Calculated properties

| crystal | case | theory | remark | result |
|---|---|---|---|---|
| the reaction C2* → 2 C* on Si-terminated TaSi2(10-12) | - | RPBE//rev-vdW-DF2 | not checked against measurements; the surface itself rearranges | reaction energy with each species adsorbed separately 0.61 eV |
| the reaction Ru(CH2CHCHCH2)(PhEt)* → Ru(cyclo[C(CH2CH2)CHCHCHCHCH])(CH2CHCHCH2)* + H* on Ru(10-15) | PhEt: ethylbenzene | rev-vdW-DF2 | this method puts whole depositions too far uphill; a bond is so stretched that an adsorbate may be little more than its pieces | reaction energy with each species adsorbed separately -1.38 eV |
| clean (001)-oriented slab of monoclinic WO3 | ligand transfer O* + SOCl2 → O-SOCl* + Cl*, which hands Cl to a top W atom (originally bonded to 5 O), 1.08 nm² surface cell | r2SCAN+rVV10 | not checked against measurements; other bonds change too | product energy with respect to the separated reactants -0.70 eV |
| reaction Mo(cyclo[CCHCHCHCH])(Cp)* → Mo(Cp)* + cyclo[CCHCHCHCH]* on Mo(110) | - | r2SCAN+rVV10//rev-vdW-DF2 | this method puts whole depositions too far uphill | reaction energy with each species adsorbed separately 0.16 eV |